Computed values

A boron dopant on a carbon site (next to 2 Cr, 3 Ti and 1 V) in Ti4VCrC4 in P-1 (1 out of 12) was studied in DFT (LDA), where its DOS near EF (about ±0.4 eV) equals 0.553 states/eV per atom.

Within DFT-PBEsol, a neutral niobium vacancy defect (7-fold site) in Nb5Se4 in I4/m (simulation box of 27 atoms) is found to have a DOS near EF (about ±0.4 eV) of 0.459 states/eV per atom.

Within DFT-PBEsol, Cu3Ni3SeS5 in P3m1 is found to have a DOS near EF (about ±0.4 eV) of 0.536 states/eV per atom and an energy relative to the composition-weighted average of CuNiS2 and CuNiSe2 in their P3m1 forms of 14.83 meV/atom.

A neutral oxygen vacancy defect in Ni8CO in P4/mmm (simulation box of 40 atoms) was studied in DFT-PBEsol, where its DOS near EF (about ±0.4 eV) equals 1.309 states/eV per atom, its spin polarisation near the Fermi level equals -45.19 %, its total magnetization of the cell equals 10.88 μB and its maximum site-projected spin moment equals 0.679 μB.